Simulation summary

Crystal  Space group  Functional  Remark  Highest spin moment of any atom [μ_B]
PbLaFeSnO6  Pc  vdW-DF-cx  not the ground state  3.986